According to r2SCAN, the (210) surface plane of ErPdP (Pnma) (remark: 4f levels left out) has an ionization potential of 3.81 eV. At the LDA level, Pd<sub>2</sub>AuSn<sub>2</sub> (P3m1) shows a volume of 18.6 Å³/atom. At the r2SCAN level, the (11-1) surface plane of Ba<sub>6</sub>Ga<sub>2</sub>O (P2<sub>1</sub>/c) shows a surface energy of 0.41 J/m2. According to r2SCAN, SrMg9Ag2 (I41/amd) has a density of 3.08 g/cm³, an energy above competing phases of -1 meV/atom, a cohesive energy of 2.04 eV/atom and a states at Fermi level of 0.50 per eV per atom. According to r2SCAN, ZrCu<sub>4</sub>Ag (F-43m) has a shear modulus of 70 GPa and a Young's modulus of 181 GPa. At the r2SCAN level, Ti<sub>2</sub>Ga (P6<sub>3</sub>/mmc) shows a bulk modulus of 119 GPa. According to r2SCAN, MgAl2GeN4 (Pmn21) has a formation energy of -1.18 eV/atom. At the r2SCAN level, the (150) surface plane of tungsten aluminium boride (Cmcm) shows a surface energy of 2.20 J/m2. According to r2SCAN+rVV10, the (110) surface of PbSi3 (P-4m2) has a surface energy of 0.94 J/m2. According to r2SCAN, Ni<sub>5</sub>SiB (P4/mmm) has an elongation of the equilibrium shape of 1, a flatness of the equilibrium shape of 1.04, a share of the equilibrium shape on its main form of face of 30 %, a mean surface energy of the equilibrium shape of 2.383 J/m², a formation energy of a 5 nm particle of -0.160 eV per atom and a sphericity of the equilibrium shape of 0.96. At the r2SCAN+U+rVV10 level, pyroxene CaMnGe<sub>2</sub>O<sub>6</sub> shows a formation energy of -2.32 eV/atom. According to r2SCAN, the (001) surface plane of Mn<sub>11</sub>Pb<sub>8</sub> (Pnma) has a surface energy of 0.68 J/m2. According to band alignment in G0W0 (on r2SCAN's bands), the (100) surface plane of ordered Mg<sub>0.5</sub>Zn<sub>0.5</sub>Te (P-4m2) (remark: from the mean of two faces 0.3 eV apart) has an ionisation energy by G0W0 of 6.68 eV and an electron affinity by G0W0 at the most stable face of 3.57 eV. According to r2SCAN+rVV10, Heusler alloy Ru<sub>2</sub>TiGe has a magnetic moment of 0.00 μB/atom. According to r2SCAN, the (11-22) surface of ScPd6Si4 (P-6m2) has a work function of 4.26 eV. At the r2SCAN+U level, LiTiVO<sub>4</sub> (P4<sub>3</sub>22) shows a formation energy of -2.85 eV/atom. According to r2SCAN+rVV10, the (111) surface plane of Hg<sub>2</sub>Ru<sub>2</sub>O<sub>7</sub> (Fd-3m) has a surface energy of 1.27 J/m2. At the HSE06+D3 level, Cd4TeSe3 (Pmm2) shows a formation energy of -0.63 eV/atom. According to r2SCAN, interstitial H in CoP3 (Im-3) has a change of the cell's net moment with one H atom added of 1 μB. According to r2SCAN+rVV10, Hf<sub>2</sub>B<sub>3</sub> (Cmcm) has a volume of 11.0 Å³/atom. At the r2SCAN level, TiV<sub>5</sub>C<sub>4</sub> (C2/m) shows a density of 5.55 g/cm³, an energy above competing phases of 80 meV/atom, a cohesive energy of 6.45 eV/atom and a states at Fermi level of 0.52 per eV per atom. According to r2SCAN, V<sub>O</sub><sup>×</sup> in La<sub>2</sub>FeGaO<sub>6</sub> (P2<sub>1</sub>/c) (in the oxygen-rich limit) has a formation energy of 4.92 eV. According to r2SCAN, Ce<sub>2</sub>Y<sub>2</sub>O<sub>7</sub> (Fd-3m) has a depth of the self-trapped hole's level of 1.50 eV, a hole self-trapping energy of 0.46 eV and a depth of the level of a hole self-trapped on O of 1.50 eV. According to r2SCAN+rVV10, the (023) surface plane of karrooite (magnesium dititanate) (Cmcm) has an ionization potential of 7.14 eV.